Computed values

Q: What does WC give for LiCu2TaSe2S2 (space group P2, #3)?
A: The formation enthalpy is -0.70 eV per atom.

Q: What does PET-OMat-S (machine-learned potential) give for the (110) La2AsSb surface (space group P4/mmm, #123) (18.9 Å thin film)?
A: The surface formation energy is 0.46 J m⁻².

Task: estimate the HSE06 result for the (110) surface of Sn2SSe2Te (space group Imm2) (16.3 Å film) (remark: doubtful: it includes the strain energy of another functional's geometry).
Answer: surface formation energy 0.24 J m⁻²

Q: What does PBEsol give for the (10-10) ErCuPb surface (space group P6_3mc, #186) (3.9 Å thin film)?
A: The magnetic moment per atom is 0.84 μ_B/atom.

Task: estimate the HSE06 result for BaMg2AuSi (space group Fmm2).
Answer: calculated Eg 0.00 eV

Q: What does optB88-vdW give for In3GaP4 (space group Pm-3m, #221)?
A: The formation enthalpy is 0.01 eV per atom.

Task: estimate the PBEsol result for Zr_Al (6-fold site) in delta-Al3Ni2 (space group P-3m1, #164) (1 in every 18 substituted).
Answer: near-Fermi-level density of states (DOS, window half-width ≈ 0.4 eV) 0.312 states/eV per atom

Q: What does PBEsol give for the (100) surface of Mn3Fe (space group I4/mmm) (5.2 Å film) (remark: doubtful)?
A: The near-Fermi-level density of states (DOS, window half-width ≈ 0.2 eV) is 1.323 states/eV per atom, the spin polarisation of the electronic states near the Fermi level is 0.64 % and the maximum atom-resolved spin moment is 2.769 μB.

Q: What does r²SCAN+D3(BJ)-ATM give for the (110) La2InGa surface (space group Fm-3m, #225) (13.5 Å thin film)?
A: The near-Fermi-level density of states (DOS, window half-width ≈ 0.2 eV) is 0.683 states/eV per atom.

Q: What does HSE06 give for CuGa3P2Te2 (space group P-4m2, #115)?
A: The V/N is 23.7 Å³/atom.

Q: What does PBEsol give for neutral V_Ni (next to 2 Fe and 10 Ni) in FeNi7 (space group I4/mmm, #139) (32-site supercell)?
A: The near-Fermi-level density of states (DOS, window half-width ≈ 0.4 eV) is 1.185 states/eV per atom, the spin polarisation of the electronic states near the Fermi level is -56.58 %, the net spin magnetization integrated over the cell is 27.99 μB and the maximum atom-resolved spin moment is 2.864 μB.

Q: What does rVV10 give for neutral V_Te (next to 2 Hf and 1 Ta) in Hf2TaSe3Te3 (space group Cm, #8) (27-atom supercell, referenced to the pure elements)?
A: The E_f is 2.43 eV.